At the DFT (r2SCAN) level, Zr4PdGa (P4/mcc) shows a shear modulus of elasticity of 35 GPa and a Young's modulus E of 97 GPa. At the DFT (r2SCAN) level, Mo2RuB2 (P4/mbm) shows a shear modulus of elasticity of 153 GPa and a Young's modulus E of 394 GPa.